Simulation summary

SCAN run on hexagonal Cr5N6Ta (space group P-6m2), at a pressure of 6 GPa finished: DOS within ~0.4 eV of EF = 0.647 states/eV per atom
DFT-PBE run on Li2Fe2PAs (space group P4mm), spins ferromagnetic finished: DOS within ~0.4 eV of EF = 0.548 states/eV per atom, spin polarization near the Fermi level = -19.14 %, maximum local spin moment = 0.211 μB
DFT-PBEsol run on orthorhombic Ba3O9TaTi2 (space group Cmmm), +0.5% uniaxial strain parallel to [001] finished: DOS within ~0.4 eV of EF = 0.190 states/eV per atom, E_strain = 0.281 meV per atom, uniaxial stress (tension positive) = 1.403 GPa
DFT-PBE run on tetragonal Ge2NbO8Zr (space group I-4m2) finished: DOS within ~0.4 eV of EF = 0.299 states/eV per atom